First-principles data

Task: estimate the r²SCAN+rVV10 result for Pm-3m SrTl(111) on Fm-3m ZrO2(111).
Answer: minimum distance across the interface d_min 2.48 angstrom and interface dipole Δ -0.16 eV

Task: estimate the r²SCAN+rVV10 result for fcc Al(111) deposited on hexagonal Si₃N₄(0001).
Answer: minimum distance across the interface d_min 1.90 angstrom and interface dipole Δ -0.62 eV

Q: What does r²SCAN+rVV10 give for NaTl-type LiGa(100) deposited on cubic Ca₃SnO(100)?
A: The minimum distance across the interface d_min is 1.83 angstrom and the interface dipole Δ is 1.74 eV.

Q: What does r²SCAN+rVV10 give for I4/mcm V5Si3(110) on Fm-3m Mg2Sn(110)?
A: The minimum distance across the interface d_min is 2.73 angstrom and the interface dipole Δ is 0.01 eV.